Simulation summary

the gas-phase dissociative electron attachment e⁻ + SiEt → Si + C2H5⁻ by PBE0-D3(BJ)//ωB97X-D3(BJ) (remark: not checked against measurements) → thermochemical onset at 0 K 3.16 eV
the reaction Al(C2H5)3* → Al(C2H5)2* + C2H5* on Al/Ir-terminated IrAl(110) by rev-vdW-DF2 (remark: this method missed its lab check; a bond is so stretched that an adsorbate may be little more than its pieces; it probably has a faster way to split; no saddle, as the path falls straight to the products; the top lies below the separated reactants or products) → forward barrier on the proposed reaction coordinate, measured from the adsorbed reactant -0.02 eV
amorphous InGaZnO4 of low density (4.75 g/cm³), Ga atom (bonded to 4 O at 1.85 to 1.88 Å), defect-free, quenched sample 5 by LAK on r2SCAN geometries (remark: such values missed their lab check; a learned potential made the glass) → ⁷¹Ga quadrupole coupling constant (C_Q) 5.7 MHz
a-C:H with 36 at.% H (modeled as C96H54), one CO2 molecule by r2SCAN on r2SCAN+rVV10 geometries (remark: not checked against measurements; the glass is a bond-switching model; for the intact gas, which may also react with the glass) → median permeation barrier over 5 cells (highest point on the lowest-barrier path through the glass, relative to the free gas) 2.25 eV, diffusion energy barrier ΔE_diff (top of the easiest pathway through the glass, with the lowest-energy site as zero), median value for 5 cells 1.84 eV
α-cristobalite SiO2(101) with 4.9 single silanols per nm², band of the torsion of OH bonded to Si (one mode per cell) at the reacting site after the step Hf-O-H* + ZrCl4 → Hf-O-ZrCl3* + HCl (earlier: HfCl4 binds at O-H and loses Cl as HCl, then H2O replaces the grafted group's Cl with OH, releasing HCl (three times)), 1.6 nm² cell by rev-vdW-DF2 (remark: such values missed their lab check in r2SCAN+rVV10; the product may have lower forms; less sure, as it couples to atoms that were held) → harmonic frequency 507 cm⁻¹
gas-phase reaction cyclo[C(CH2CH3)(SiH3)CHCHCHCH] → cyclo[C(CHCH3)CHCHCHCH] + SiH4 by PBE0-D3(BJ) (remark: not checked against measurements) → ΔH_r(T = 298 K) 106.3 kJ/mol, Δ_rS(298 K, 1 bar) 152 J/(mol K)
a-In–Ga–Zn–O with cation ratio In:Ga:Zn = 1:4:1, O atom (bonded to 1 In and 2 Ga; 2.53 Å from the defect) at interstitial H (charge +1; as a hydroxyl; nearest metals Ga at 2.5 Å, Ga at 2.5 Å, Ga at 2.7 Å, Ga at 2.7 Å and Ga at 2.8 Å) by HSE06 on r2SCAN geometries (remark: such values missed their lab check; a learned potential made the glass) → ¹⁷O quadrupole coupling C_Q (eQV_zz/h) 5.84 MHz
Ge monolayer on Si(001)-(2×1), bare except at the reaction site, reaction C2H5* → H* + C2H4(g) (β-hydride elimination; the group's β H atom goes to a surface Ge atom that is two bonds from its site) at the two atoms of one dimer (Ge-C2H5 and Ge-H), slab model with a 2.36 nm² lateral cell by RPBE//r2SCAN+rVV10 (remark: not checked against measurements; a spin crossing wasn't calculated; a state with two lone dangling bonds may have a lower, spin-polarized form) → barrier height 1.73 eV, backward barrier from the adsorbed products 0.38 eV
bare W(110), reaction [C4H10O3P]H* + HfCp(NMe2)3 → [C4H10O3P]Hf(C5H5)(NMe2)2* + HNMe2 (HfCp(NMe2)3 = (cyclopentadienyl)tris(dimethylamido)hafnium) at a full inhibitor layer of butylphosphonic acid (bound by BuPO3H2 → PC4H10O3* + ½ H2; 5.4 per nm²), less one molecule per cell,, 1.48 nm² cell, gas at 10 Pa by transition-state theory on r2SCAN+rVV10 (remark: not checked against measurements; a higher saddle may lie on the way; a product has no bond to the surface, and might desorb; an unconfirmed saddle; the reference layer relaxed to a lower form; with estimated vibrations) → base-10 logarithm of the reverse rate coefficient in s⁻¹ at 250 °C 7.6
2H-AlN, Sn_Al defect, N↑ − N↓ equivalent to 1 μB at q = 0 and 0 μB at q = -1 by HISS (remark: one charge is never the lowest (negative U)) → mass-weighted lattice relaxation ΔQ between the 0 and -1 charge states 3.81 amu^½ Å, largest single-atom relaxation between charge states 0 and -1 0.65 Å
an O vacancy near the interface of Al2O3 on GaN(0001), 3.1 Å into the amorphous Al2O3 from interface 1, the Ga face, (0001), of GaN against Al2O3, at a site bonded to 3 Al by r²SCAN (remark: one site in one model; a metastable level in HSE06; the same calculation in HSE06 missed its lab check) → (+1/0) charge transition level above the VBM of GaN 1.97 eV
Ni2 Si1 (Pnma, #62), randomly distributed Ni vacancies, mean over directions with stationary atoms, defect-to-lattice-site ratio 12.0:100, or 18% of the nickel positions by r2SCAN + Kubo-Greenwood on PBEsol geometries (remark: not checked against measurements) → residual resistivity ρ_0 82.8 μΩ·cm, residual electrical resistivity normalized by defect concentration 6.9 μΩ cm per % of sites